## P(CH3)3 adsorbed on Al/Cu-terminated η2-CuAl(001) (axes b < c < a)
r2SCAN+rVV10//rev-vdW-DF2 results
remark: the same calculation in rev-vdW-DF2 missed its lab check on binding energies
harmonic free energy of adsorption at 10 Pa (200 °C): -0.28 eV
harmonic free energy of adsorption at 10 Pa (300 °C): -0.04 eV
harmonic free energy of adsorption at 10 Pa (400 °C): 0.20 eV